When an O atom (bonded to 1 In, 1 Ga and 1 Zn at 1.83 to 2.09 Å) in a-InGaZnO4 (cooling rate 270 K/ps) (defect-free, melt-quenched sample 8) is calculated with HSE06 on r²SCAN geometries (remark: such values missed their lab check; a learned potential made the glass), the oxygen-17 quadrupolar coupling C_Q is 5.46 MHz.